First-principles data

We ran MACE-MPA-0 (machine-learned potential) on BeAg2SiTe4 [I-42m] and found that its incompressibility is 42 GPa.